Crystal, System, Method, Remark, O 1s core-level binding energy shift relative to the O average in the defect-free film [eV]
non-crystalline InGaZnO₄ formed by cooling at 3 kelvin per picosecond, "O atom (neighbours Ga at 1.94 Å (which has 5 O), In at 2.08 Å (5 O), In at 2.20 Å (6 O), In at 2.24 Å (6 O)), undefected host, quenched structure no. 4", r²SCAN ΔSCF, not checked against measurements; a learned potential made the glass, 0.20